Computed values

1. amorphous Ta3N5, reaction Ta-N + HBr → Ta-Br + H-N of one molecule with one Ta-N bond, at one 1.93 Å bond picked for a low transition state, with the attacked Ta bonded to 6 N, and the leaving N to 2 Ta at an angle of 145° to the bond, in the product: r²SCAN+rVV10 (remark: a learned potential made the glass; other bonds change too; the molecule falls apart with no barrier; the attacked bond doesn't fully break) distance between the attacked Ta and the leaving N 2.20 Å, interatomic distance from the attacked Ta center to the Br of the reacting molecule 2.68 Å, Br–H distance (Br from the molecule, H the transferred atom) 2.31 Å, distance between the leaving-group nitrogen and the transferring hydrogen 1.04 Å